Within PBEsol+DMFT, Fe2CoPt3 (space group Cmmm, orthorhombic) (at 20 GPa) is found to have a largest lasting magnetic moment of any d shell in the paramagnetic regime of 2.504 Bohr magnetons and a max. instantaneous d moment of 2.763 Bohr magnetons.

Within PBEsol+DMFT, HfNiSi3 (space group P2/m, monoclinic) (-1.6% biaxial strain in the (100) plane) is found to have a largest lasting magnetic moment of any d shell in the paramagnetic regime of 0.005 Bohr magnetons, a max. instantaneous d moment of 0.942 Bohr magnetons and a quasiparticle mass enhancement of 1.018.